compound	space group	system	theory	N(E) within ~0.4 eV of E$_{F}$ [states/eV per atom]
Al8C3Si3	P-1	neutral Si vacancy (7-fold site), 28-atom cell	PBEsol+D3	0.265
AsInMg$_{10}$	Amm2	Cd$_{Mg}$ (site 6 of 7), 10% Cd	PBE+D3(BJ)	0.397
PdSn4	Ccce	-	DFT (PBEsol)	0.379
As$_{2}$Ga$_{3}$N	P3m1	-	DFT-LDA	0.096